Computed values

TlInSeBr6 (I-4); r2SCAN+rVV10 (remark: doubtful: it includes the strain energy of another functional's geometry); energy of mixing from Tl2SeBr6 and In2SeBr6 in the I4/m structure: 0.041 meV/atom